{"compound": "ZrPtS2Se2", "system": "sheet", "method": "HSE06@PBE", "remark": "doubtful", "electron affinity χ [eV]": 4.60}
{"compound": "AlN", "system": "sheet", "method": "PBE0@PBE", "electron affinity χ [eV]": 1.84}
{"compound": "tin zirconium fluoride SnZrF₆", "system": "2D form, under an in-plane biaxial strain of +0.5%", "method": "HSE06@PBE", "electron affinity χ [eV]": 1.29}
{"compound": "BiSbSe₂Te", "system": "2D form", "method": "HSE06@PBE", "electron affinity χ [eV]": 4.48}
{"compound": "InGaSeTe", "system": "2D form, under an in-plane biaxial strain of -1.2%", "method": "AM05", "remark": "doubtful", "electron affinity χ [eV]": 4.25}
{"compound": "VMoO₅ (vanadyl molybdate)", "system": "2D form, -1% in-plane uniaxial strain perpendicular to the shortest lattice vector", "method": "r2SCAN meta-GGA", "electron affinity χ [eV]": 5.50}
{"compound": "HgBr2", "system": "sheet", "method": "r2SCAN meta-GGA", "electron affinity χ [eV]": 4.80}
{"compound": "GeS (germanium(II) sulfide)", "system": "2D form", "method": "DFT (PBEsol)", "electron affinity χ [eV]": 3.33}
{"compound": "PtO₂ (platinum(IV) oxide)", "system": "2D form, under an in-plane biaxial strain of -1.6%", "method": "PW91", "electron affinity χ [eV]": 5.47}
{"compound": "cadmium tin oxide CdSnO₂", "system": "2D form", "method": "DFT (PBEsol)", "remark": "doubtful", "electron affinity χ [eV]": 3.42}
{"compound": "BiSb₃Te₆", "system": "2D form", "method": "DFT (PBEsol)", "electron affinity χ [eV]": 4.34}
{"compound": "WMoO6", "system": "sheet", "method": "HSE06 hybrid DFT", "remark": "doubtful", "electron affinity χ [eV]": 7.93}
{"compound": "SiF₄ (tetrafluorosilane)", "system": "2D form", "method": "PBE0", "electron affinity χ [eV]": 3.10}
{"compound": "In₃SbSe₆", "system": "2D form", "method": "DFT-LDA", "remark": "doubtful", "electron affinity χ [eV]": 5.72}
{"compound": "BiSb3Se6", "system": "sheet", "method": "DFT-LDA", "electron affinity χ [eV]": 5.36}
{"compound": "Bi₃SbTe₆", "system": "2D form, uniaxial Δa/a0 = +2%, with a the shortest lattice vector", "method": "r2SCAN meta-GGA", "electron affinity χ [eV]": 4.53}
{"compound": "GaTe (gallium(II) telluride)", "system": "2D form", "method": "DFT (PBE)", "electron affinity χ [eV]": 3.48}
{"compound": "Hf₄Se₃S₅", "system": "2D form", "method": "revTPSS", "electron affinity χ [eV]": 5.19}
{"compound": "GeSSe", "system": "sheet, +1.5% biaxial strain in its plane", "method": "PBE+D3(BJ)", "remark": "doubtful", "electron affinity χ [eV]": 5.94}
{"compound": "BiSbSeTe₂", "system": "2D form, +3.2% in-plane uniaxial strain perpendicular to the shortest lattice vector", "method": "RPBE+D3", "remark": "doubtful", "electron affinity χ [eV]": 4.61}
{"compound": "MoSeTe", "system": "2D form, under an in-plane biaxial strain of +1.2%", "method": "HSEsol", "remark": "doubtful", "electron affinity χ [eV]": 4.23}
{"compound": "In2GaAlSe6", "system": "sheet, +1.5% biaxial strain in its plane", "method": "DFT (PBEsol)", "electron affinity χ [eV]": 4.41}
{"compound": "W₃S₄Se₂", "system": "2D form", "method": "DFT (PBE)", "remark": "doubtful", "electron affinity χ [eV]": 3.50}
{"compound": "SnS₂ (tin(IV) sulfide)", "system": "2D form, at the lattice parameters of PtS₂", "method": "DFT (PBE)", "electron affinity χ [eV]": 5.04}
{"compound": "NaAlI₄ (sodium aluminum iodide)", "system": "2D form", "method": "PBE0@PBE", "electron affinity χ [eV]": 3.48}
{"compound": "BiAsSe₂Te", "system": "2D form, under an in-plane biaxial strain of -2%", "method": "HSE03", "remark": "doubtful", "electron affinity χ [eV]": 4.58}
{"compound": "indium gallium selenide In₅GaSe₆", "system": "2D form, under an in-plane biaxial strain of -1.5%", "method": "r2SCAN meta-GGA", "remark": "doubtful", "electron affinity χ [eV]": 4.11}
{"compound": "HfSn2SSe5", "system": "sheet, +0.75% biaxial strain in its plane", "method": "DFT (PBEsol)", "electron affinity χ [eV]": 5.61}
{"compound": "Sc₄SeS₅", "system": "2D form", "method": "r²SCAN+D3(BJ)", "remark": "doubtful", "electron affinity χ [eV]": 5.24}
{"compound": "WS₂ (tungsten disulphide)", "system": "2D form, under an in-plane biaxial strain of +3%", "method": "DFT-LDA", "electron affinity χ [eV]": 4.51}
{"compound": "InSe (indium(II) selenide)", "system": "2D form, under an in-plane biaxial strain of +3%", "method": "DFT-LDA", "electron affinity χ [eV]": 4.84}
{"compound": "Pb₂SSe", "system": "2D form, under an in-plane biaxial strain of -0.75%", "method": "DFT (PBEsol)", "remark": "doubtful", "electron affinity χ [eV]": 3.10}